{"compound": "Si_1 on Ta(100)", "method": "RPBE", "remark": "not checked against measurements", "E_ads (vs. isolated atom, negative = bound) [eV]": -6.226}
{"compound": "adsorbed Sn monomer on ML 1T-ZrS2", "method": "r2SCAN+rVV10", "remark": "this method missed its lab check on metal adatoms; may depend on the cell and k-mesh", "E_ads (vs. isolated atom, negative = bound) [eV]": -2.491}
{"compound": "Ge adatom on bare GaAs(110)", "method": "rev-vdW-DF2", "remark": "not checked against measurements", "E_ads (vs. isolated atom, negative = bound) [eV]": -2.743}
{"compound": "Ta_1 on Zr(0001)", "method": "RPBE", "remark": "the same calculation in r2SCAN+rVV10 missed its lab check on metal adatoms; the program warned about an electronic state; the slab's magnetism may be an artefact", "E_ads (vs. isolated atom, negative = bound) [eV]": -5.178}
{"compound": "Zr_1 on Al(110)", "method": "RPBE", "remark": "the same calculation in r2SCAN+rVV10 missed its lab check on metal adatoms; the adatom is metastable, as it's lower once it enters or rearranges the surface", "E_ads (vs. isolated atom, negative = bound) [eV]": -5.129}
{"compound": "Pt/Ru(0001) (single adatom, 3% biaxial tensile strain)", "method": "r2SCAN+rVV10", "remark": "this method missed its lab check on metal adatoms", "E_ads (vs. isolated atom, negative = bound) [eV]": -5.857}
{"compound": "a single F adatom on Rh(110)", "method": "r2SCAN+rVV10", "remark": "not checked against measurements; the slab's magnetism may be an artefact", "E_ads (vs. isolated atom, negative = bound) [eV]": -3.959}
{"compound": "single Au adatom on Ag(111) with both in-plane lattice constants reduced by 3%", "method": "RPBE", "remark": "the same calculation in r2SCAN+rVV10 missed its lab check on metal adatoms", "E_ads (vs. isolated atom, negative = bound) [eV]": -1.994}
{"compound": "a single Mg adatom on TiN(111), with a full layer of NH in the places of the next N", "method": "RPBE", "remark": "the same calculation in r2SCAN+rVV10 missed its lab check on metal adatoms; an idealized termination", "E_ads (vs. isolated atom, negative = bound) [eV]": -0.880}
{"compound": "a single Mg adatom on monolayer 1T-HfS2", "method": "HSE06+D3(BJ)//r2SCAN+rVV10", "remark": "the same calculation in r2SCAN+rVV10 missed its lab check on metal adatoms; the program warned about an electronic state; may depend on the cell and k-mesh", "E_ads (vs. isolated atom, negative = bound) [eV]": -1.284}
{"compound": "single Co adatom on the Mo(110) surface whose outermost layer is one-quarter Bi", "method": "r2SCAN+rVV10", "remark": "this method missed its lab check on metal adatoms; a lower site may have been missed; the adatom is metastable, as it's lower once it enters or rearranges the surface; functionals disagree on its spin; the added element's arrangement is assumed", "E_ads (vs. isolated atom, negative = bound) [eV]": -3.457}
{"compound": "Au/Ti(0001) (single adatom, 3% biaxial tensile strain)", "method": "r2SCAN+rVV10", "remark": "this method missed its lab check on metal adatoms", "E_ads (vs. isolated atom, negative = bound) [eV]": -4.445}
{"compound": "single Al adatom on monolayer h-BN under 3% of biaxial tension", "method": "r2SCAN+rVV10", "remark": "this method missed its lab check on metal adatoms", "E_ads (vs. isolated atom, negative = bound) [eV]": -0.356}
{"compound": "a single Pt adatom on Si(111), with one Cl on each top Si atom", "method": "rev-vdW-DF2", "remark": "the same calculation in r2SCAN+rVV10 missed its lab check on metal adatoms; the adatom is metastable, as it's lower once it enters or rearranges the surface; it lies within the top layers, so is no ordinary adatom", "E_ads (vs. isolated atom, negative = bound) [eV]": -4.555}
{"compound": "single Ti adatom on Cu(111) with both in-plane lattice constants reduced by 1.5%", "method": "RPBE", "remark": "the same calculation in r2SCAN+rVV10 missed its lab check on metal adatoms", "E_ads (vs. isolated atom, negative = bound) [eV]": -2.898}
{"compound": "Mn adatom on bare ZrN(100)", "method": "rev-vdW-DF2", "remark": "the same calculation in r2SCAN+rVV10 missed its lab check on metal adatoms; the program warned about an electronic state", "E_ads (vs. isolated atom, negative = bound) [eV]": -1.976}
{"compound": "N adatom on bare RuO2(110)", "method": "RPBE", "remark": "not checked against measurements; the adatom is metastable, as it's lower once it enters or rearranges the surface; the slab's magnetism may be an artefact", "E_ads (vs. isolated atom, negative = bound) [eV]": -3.804}
{"compound": "single P adatom on one-layer WSe2", "method": "DFT (PBEsol)", "remark": "not checked against measurements", "E_ads (vs. isolated atom, negative = bound) [eV]": -0.631}
{"compound": "a single Zn adatom on Hf(0001)", "method": "DFT (PBEsol)", "remark": "the same calculation in r2SCAN+rVV10 missed its lab check on metal adatoms", "E_ads (vs. isolated atom, negative = bound) [eV]": -1.844}
{"compound": "Y_1 on Ir(111)", "method": "r2SCAN+rVV10", "remark": "this method missed its lab check on metal adatoms", "E_ads (vs. isolated atom, negative = bound) [eV]": -6.941}
{"compound": "Au/Co(0001) (single adatom, 1.5% biaxial tensile strain)", "method": "r2SCAN+rVV10", "remark": "this method missed its lab check on metal adatoms", "E_ads (vs. isolated atom, negative = bound) [eV]": -3.620}
{"compound": "Cu/Ni(111) (single adatom, 1.5% biaxial tensile strain)", "method": "r2SCAN+rVV10", "remark": "this method missed its lab check on metal adatoms", "E_ads (vs. isolated atom, negative = bound) [eV]": -3.360}
{"compound": "Sb_1 on Au(100)", "method": "RPBE", "remark": "not checked against measurements", "E_ads (vs. isolated atom, negative = bound) [eV]": -3.066}
{"compound": "a single Ge adatom on bare wurtzite ZnO(10-10)", "method": "DFT (PBEsol)", "remark": "not checked against measurements; the adatom is metastable, as it's lower once it enters or rearranges the surface", "E_ads (vs. isolated atom, negative = bound) [eV]": -2.879}
{"compound": "a single B adatom on bare MgO(100)", "method": "DFT (PBEsol)", "remark": "not checked against measurements", "E_ads (vs. isolated atom, negative = bound) [eV]": -2.838}
{"compound": "C_1 on Nb(110)", "method": "r2SCAN+rVV10", "remark": "not checked against measurements; the adatom is metastable, as it's lower once it enters or rearranges the surface", "E_ads (vs. isolated atom, negative = bound) [eV]": -8.513}
{"compound": "Pt/W(110) (single adatom, 1.5% biaxial tensile strain)", "method": "r2SCAN+rVV10", "remark": "this method missed its lab check on metal adatoms", "E_ads (vs. isolated atom, negative = bound) [eV]": -6.976}
{"compound": "adsorbed O monomer on ML 1T-PtSe2", "method": "r2SCAN+rVV10", "remark": "not checked against measurements", "E_ads (vs. isolated atom, negative = bound) [eV]": -2.863}
{"compound": "In_1 on Pt(100)", "method": "DFT (PBEsol)", "remark": "the same calculation in r2SCAN+rVV10 missed its lab check on metal adatoms", "E_ads (vs. isolated atom, negative = bound) [eV]": -4.730}
{"compound": "a single H adatom on monolayer WS2", "method": "DFT (PBEsol)", "remark": "not checked against measurements", "E_ads (vs. isolated atom, negative = bound) [eV]": -0.556}
{"compound": "single S adatom on one-layer MoTe2", "method": "rev-vdW-DF2", "remark": "not checked against measurements", "E_ads (vs. isolated atom, negative = bound) [eV]": -2.173}
{"compound": "Pt adatom on bare NiAl(110)", "method": "RPBE", "remark": "the same calculation in r2SCAN+rVV10 missed its lab check on metal adatoms", "E_ads (vs. isolated atom, negative = bound) [eV]": -4.727}